Calculated properties

Compound & Symmetry & Case & Theory & Remark & Isotropic hyperfine coupling to arsenic-75 [MHz] & ⁷⁵As dipolar hyperfine coupling A_dip (A∥ = A_iso + 2A_dip) [MHz] \\
\hline
zinc-blende GaAs & F-43m & O on As's site next to Se on As's site, charge +1, spin 1/2, about Cs symmetry, nucleus: As with 4 Ga at 2.44 to 2.46 Å, 2.46 Å from the atom with the most spin, mean of 2 alike & DD-PBE0 on HSE06 geometries & this charge is never the stable one; the isotropic part lacks core polarization & 98.0 & 26.6 \\